Compound, Space group, Method, Result, measured
copper mercury fluoride (CuHgF5), "C2/m, #12", r2SCAN meta-GGA, ρ 6.36 g/cm^3; formation energy ΔE_cp relative to the most competing phases 13 meV/atom; E_coh per atom 2.88 eV per atom, -
TlSbCl4, "P21/c, #14", r²SCAN+rVV10, ρ 4.61 g/cm^3; formation energy ΔE_cp relative to the most competing phases 6 meV/atom; E_coh per atom 2.86 eV per atom, -
skutterudite Sn3Ir2Se3, R-3, r²SCAN+rVV10, ρ 8.95 g/cm^3; formation energy ΔE_cp relative to the most competing phases -58 meV/atom; E_coh per atom 4.74 eV per atom, "density 9.054 g/cm³ (rhombohedral, calculated from X-ray cell)"
Th5PSe4, "I4/mmm, #139", r2SCAN meta-GGA, ρ 9.61 g/cm^3; formation energy ΔE_cp relative to the most competing phases 19 meV/atom; E_coh per atom 6.06 eV per atom; total DOS at the Fermi energy 0.65 per eV per atom, -
Li2HfO3, C2/m, r²SCAN+rVV10, ρ 6.35 g/cm^3; formation energy ΔE_cp relative to the most competing phases 11 meV/atom; E_coh per atom 6.13 eV per atom, "Li2HfO3 (Cc): density 6.54 g/cm³ (directly measured, not X-ray density)"
cerium zinc silicide (Ce3Zn4Si4), "Immm, #71", r2SCAN meta-GGA, ρ 6.06 g/cm^3; formation energy ΔE_cp relative to the most competing phases 9 meV/atom; E_coh per atom 3.91 eV per atom; total DOS at the Fermi energy 0.47 per eV per atom, -
H-type lanthanum disilicate, -, r2SCAN meta-GGA, ρ 5.09 g/cm^3; formation energy ΔE_cp relative to the most competing phases -45 meV/atom; E_coh per atom 6.86 eV per atom, "La2Si2O7 (monoclinic, P21/c): density 4.85 g/cm³"
Ce2Ru3Ir3B4, P6/mmm, r2SCAN meta-GGA, ρ 12.51 g/cm^3; formation energy ΔE_cp relative to the most competing phases 6 meV/atom; E_coh per atom 6.77 eV per atom; total DOS at the Fermi energy 0.47 per eV per atom, -